Q: What does r²SCAN give for an O atom (bonded to 1 In, 1 Ga and 2 Zn; 3.06 Å from the defect) at an O vacancy holding two H (charge +2; as one H on metal and a hydroxyl; the missing O was bonded to 1 In, 1 Ga and 1 Zn; nearest metals Ga at 1.8 Å, In at 2.4 Å, Zn at 2.5 Å, Zn at 3.0 Å and Ga at 3.6 Å) in am-InGaZnO₄ (remark: such values missed their lab check; a learned potential made the glass)?
A: The nuclear quadrupole coupling constant C_Q of ¹⁷O is -3.55 MHz and the η_Q is 0.43.